DFT results

When the point defect In_Sb in Zr₆VSb₂ (space group P31m) (1 of 6 replaced) is calculated with DFT (LDA) (remark: doubtful: it includes the strain energy of another functional's geometry), the substitution energy is 1.38 eV.

When the point defect Al_Zn in Au₇Zn (space group Fm-3m) (1 of 4 replaced) is calculated with DFT-HSE06 (remark: doubtful: it includes the strain energy of another functional's geometry), the substitution energy is -0.22 eV.

When the point defect V_Ga⁰ (site 3 of 8) in ordered GaP₀.₁₂₅As₀.₇₅Sb₀.₁₂₅ (space group Pm) (32-site supercell, all Δμ = 0 relative to the elemental phases) is calculated with DFT-r2SCAN (remark: doubtful), the formation energy E_f is 3.42 eV.

We ran DFT-PBEsol on the point defect I_S (site 2 of 3) in orthorhombic Cu₂ZnSiS₄ (1 of 16 replaced) and found that its total spin moment m_s of the cell is 0.926 μ_B and its largest on-site spin moment is 0.196 μ_B.

When B₄PAsSb₂ (space group R3m) is calculated with PET-MAD-S 1.6 (machine-learned potential), the elastic modulus C44 is 90.80 GPa, the polycrystalline Poisson's ratio ν (Hill average) is 0.184, the Vickers hardness predicted by an empirical model is 15.18 GPa, the v_L (polycrystal) is 6.982 km s⁻¹, the aggregate shear-wave velocity V_S is 4.343 km s⁻¹ and the θ_D from elastic constants is 574.1 K.

When Li₂TeF₆ (space group P-31m) is calculated with DFT-PBEsol, the elastic modulus C13 is 41.95 GPa, the elastic modulus C33 is 96.28 GPa, the elastic modulus C44 is 41.91 GPa, the polycrystalline Poisson's ratio ν (Hill average) is 0.263, the v_L (polycrystal) is 4.880 km s⁻¹ and the aggregate shear-wave velocity V_S is 2.767 km s⁻¹.

We ran vdW-DF2 on the point defect Mg_Cu in Cu₂GeS₃ (space group Imm2) (1 of 10 replaced) (remark: doubtful: it includes the strain energy of another functional's geometry) and found that its substitution energy is -2.28 eV.

We ran PET-OMat-S (machine-learned potential) on the point defect Ta_V in CsVN₂ (space group Fd-3m) (1 of 8 replaced) and found that its substitution energy is -0.56 eV.